Crystal	System	Functional	Bader charge of the P atom (defect charge +7) [e]
cubic Y2O3	P on the O site	r2SCAN	3.87